First-principles data

* L1₁-ordered PtCu: DFT (r2SCAN) unit-cell parameter a 2.716 Å, c 12.79 Å, density 15.77 g/cm3, average nearest-neighbour interatomic distance 2.646 Å, minimum distance from Pt to its nearest neighbors 2.646 Å, largest Pt–ligand distance in the first coordination shell 2.716 Å; vs expt.: a = 2.7, c = 12.9 Å (L1_1 (rhombohedral, ordered)); PtCu (hongshiite, R-3m): density = 15.75 g/cm³
* Ni2PdS4 in #65, at a pressure of 3 GPa: DFT (r2SCAN) unit-cell parameter a 6.592 Å, b-axis length 9.446 Å, c 3.402 Å, density 5.519 g/cm3, average nearest-neighbour interatomic distance 2.357 Å, minimum distance from S to its nearest neighbors 2.350 Å
* SrTiF6 in R-3m: DFT (r2SCAN) unit-cell parameter a 7.157 Å, c 6.985 Å, density 4.011 g/cm3, average nearest-neighbour interatomic distance 1.965 Å, minimum distance from Ti to its nearest neighbors 1.867 Å, largest Ti–ligand distance in the first coordination shell 1.867 Å
* YSc2InN4 in Pmmm, +2.25% biaxial strain in the (010) plane: DFT (r2SCAN) unit-cell parameter a 3.370 Å, b-axis length 4.630 Å, c 6.665 Å, density 5.583 g/cm3, average nearest-neighbour interatomic distance 2.315 Å, minimum distance from Y to its nearest neighbors 2.315 Å
* MgScPt in #63: DFT (r2SCAN) unit-cell parameter a 4.327 Å, b-axis length 9.252 Å, c 5.585 Å, density 7.853 g/cm3, average nearest-neighbour interatomic distance 2.768 Å
* MgBeZnTe3 in #44: hybrid DFT (HSE06) unit-cell parameter a 4.261 Å, b-axis length 4.252 Å, c 18.63 Å, density 4.738 g/cm3, average nearest-neighbour interatomic distance 2.594 Å, average distance from Be to its 4 nearest neighbors 2.505 Å
* Ag4Cl3Br in #121, [001] axis strained uniaxially by +0.75%: DFT (r2SCAN) unit-cell parameter a 6.028 Å, c 12.19 Å, density 4.631 g/cm3, average nearest-neighbour interatomic distance 2.607 Å, minimum distance from Ag to its nearest neighbors 2.592 Å, largest Ag–ligand distance in the first coordination shell 2.701 Å
* BaSr3Co2Pd2N2 in Fmmm, -0.5% biaxial strain in the (010) plane: DFT (r2SCAN) unit-cell parameter a 6.940 Å, b-axis length 10.83 Å, c 11.01 Å, density 6.088 g/cm3, average nearest-neighbour interatomic distance 2.430 Å, minimum distance from Ba to its nearest neighbors 2.817 Å
* BN in F-43m: DFT (r2SCAN) unit-cell parameter a 3.613 Å, density 3.494 g/cm3, average nearest-neighbour interatomic distance 1.565 Å, minimum distance from N to its nearest neighbors 1.565 Å, largest N–ligand distance in the first coordination shell 1.565 Å; vs expt.: a = 3.615 Å (zincblende, 298 K), density = 3.48 g/cm³ (cubic, theoretical full density)
* ScGa4N5 in I4/m: DFT (r2SCAN) unit-cell parameter a 6.711 Å, c 4.369 Å, density 6.648 g/cm3, average nearest-neighbour interatomic distance 2.056 Å
* Ga2TeS in #186, +0.8% (0001) biaxial strain: HSE06+D3 unit-cell parameter a 3.876 Å, c 16.67 Å, density 4.582 g/cm3, average nearest-neighbour interatomic distance 2.478 Å, minimum distance from Te to its nearest neighbors 2.608 Å, largest Te–ligand distance in the first coordination shell 2.608 Å
* Ca2InSbO6 in C2/m, -0.8% biaxial strain in the (100) plane: DFT (r2SCAN) unit-cell parameter a 9.696 Å, b-axis length 5.604 Å, c 5.577 Å, density 5.474 g/cm3, average nearest-neighbour interatomic distance 2.055 Å, minimum distance from O to its nearest neighbors 1.969 Å
* LaY2Si6 in #166: DFT (PBEsol) unit-cell parameter a 7.075 Å, c 12.10 Å, density 4.608 g/cm3, average nearest-neighbour interatomic distance 2.597 Å
* MgTe in F-43m, -1% biaxial strain in the (111) plane: DFT (r2SCAN) unit-cell parameter a 6.436 Å, density 3.786 g/cm3, average nearest-neighbour interatomic distance 2.784 Å, minimum distance from Te to its nearest neighbors 2.784 Å, largest Te–ligand distance in the first coordination shell 2.794 Å, out-of-plane strain normal to (111) 0.755 %; vs expt.: unstrained MgTe (wurtzite, P63mc): density = 3.85 g/cm³; unstrained MgTe (zincblende, F-43m): a = 6.42 Å
* half-Heusler ScRhTe: DFT (r2SCAN) unit-cell parameter a 6.276 Å, density 7.401 g/cm3, average nearest-neighbour interatomic distance 2.718 Å
* NbNi4Ga in C2/m: DFT (r2SCAN) unit-cell parameter a 8.275 Å, b-axis length 3.448 Å, c 5.413 Å, density 9.035 g/cm3, average nearest-neighbour interatomic distance 2.530 Å, angle between the a and c axes of the conventional cell 108.9 degrees
* BeZnS2 in #115, [001] axis strained uniaxially by +3%: DFT (r2SCAN) unit-cell parameter a 3.575 Å, c 5.341 Å, density 3.370 g/cm3, average nearest-neighbour interatomic distance 2.191 Å, minimum distance from Be to its nearest neighbors 2.148 Å, largest Be–ligand distance in the first coordination shell 2.148 Å
* In5P4Sb in I-4m2, -1% biaxial strain in the (001) plane: DFT (r2SCAN) unit-cell parameter a 4.228 Å, c 30.45 Å, density 5.001 g/cm3, average nearest-neighbour interatomic distance 2.588 Å, minimum distance from Sb to its nearest neighbors 2.763 Å, largest Sb–ligand distance in the first coordination shell 2.763 Å
* Pb4Cd2S3Se3 in C2/m, +2.25% uniaxial strain along [010]: hybrid DFT (HSE06) unit-cell parameter a 7.247 Å, b-axis length 12.79 Å, c 7.251 Å, density 7.354 g/cm3, average nearest-neighbour interatomic distance 2.845 Å, minimum distance from Pb to its nearest neighbors 2.915 Å
* Ge2BiSbTe5 in #8: DFT (r2SCAN) unit-cell parameter a 13.68 Å, b-axis length 6.130 Å, c 9.643 Å, density 6.257 g/cm3, average nearest-neighbour interatomic distance 2.813 Å, angle between the a and c axes of the conventional cell 133.0 degrees
* PdCu3 in #166: DFT (PBEsol) unit-cell parameter a 5.166 Å, c 6.333 Å, density 10.11 g/cm3, average nearest-neighbour interatomic distance 2.583 Å, average distance from Pd to its 12 nearest neighbors 2.584 Å
* Ga3AlSb4 in Amm2, +2.4% uniaxial strain along [001]: hybrid DFT (HSE06) unit-cell parameter a 4.321 Å, b-axis length 8.635 Å, c 12.58 Å, density 5.119 g/cm3, average nearest-neighbour interatomic distance 2.669 Å, minimum distance from Ga to its nearest neighbors 2.666 Å
* Hg3Zn5S5Se3 in P3m1, -1.2% biaxial strain in the (0001) plane: DFT (r2SCAN) unit-cell parameter a 3.941 Å, c 26.92 Å, density 6.080 g/cm3, average nearest-neighbour interatomic distance 2.406 Å, minimum distance from Se to its nearest neighbors 2.432 Å, largest Se–ligand distance in the first coordination shell 2.622 Å
* Na2PbI4 in #65, +2.4% (001) biaxial strain: DFT (r2SCAN) unit-cell parameter a 9.359 Å, b-axis length 13.35 Å, c 4.544 Å, density 4.453 g/cm3, average nearest-neighbour interatomic distance 3.255 Å, minimum distance from Na to its nearest neighbors 3.262 Å
* Rh2Cu3 in #166, +1.5% (0001) biaxial strain: DFT (r2SCAN) unit-cell parameter a 2.670 Å, c 31.10 Å, density 10.29 g/cm3, average nearest-neighbour interatomic distance 2.552 Å, minimum distance from Rh to its nearest neighbors 2.622 Å, largest Rh–ligand distance in the first coordination shell 2.670 Å
* Be3Zn3SeTe5 in P3m1: DFT (r2SCAN) unit-cell parameter a 4.099 Å, c 20.32 Å, density 5.282 g/cm3, average nearest-neighbour interatomic distance 2.462 Å
* In3Ga2N4As in #160, [0001] axis strained uniaxially by +2.25%: DFT (r2SCAN) unit-cell parameter a 3.528 Å, c 45.07 Å, density 6.306 g/cm3, average nearest-neighbour interatomic distance 2.097 Å, minimum distance from N to its nearest neighbors 1.931 Å, largest N–ligand distance in the first coordination shell 2.205 Å
* Cs2NiBr5 in #107: DFT (PBEsol) unit-cell parameter a 7.523 Å, c 10.05 Å, density 4.229 g/cm3, average nearest-neighbour interatomic distance 2.689 Å
* LiYSSe in #160: DFT (r2SCAN) unit-cell parameter a 3.986 Å, c 19.00 Å, density 3.942 g/cm3, average nearest-neighbour interatomic distance 2.760 Å
* CoTeI in Pmmn, at 1 GPa: r2SCAN+rVV10 unit-cell parameter a 3.761 Å, b-axis length 5.044 Å, c 8.000 Å, density 6.860 g/cm3, average nearest-neighbour interatomic distance 2.541 Å, minimum distance from Co to its nearest neighbors 2.524 Å
* Na2LaScSeS3 in #6, -1% (010) biaxial strain: DFT (r2SCAN) unit-cell parameter a 6.951 Å, b-axis length 4.059 Å, c 7.020 Å, density 3.612 g/cm3, average nearest-neighbour interatomic distance 2.739 Å, minimum distance from Se to its nearest neighbors 2.780 Å
* Ti3TaNb2W3Al3 in #44: DFT (r2SCAN) unit-cell parameter a 4.526 Å, b-axis length 13.57 Å, c 6.404 Å, density 9.648 g/cm3, average nearest-neighbour interatomic distance 2.768 Å, minimum distance from Ta to its nearest neighbors 2.769 Å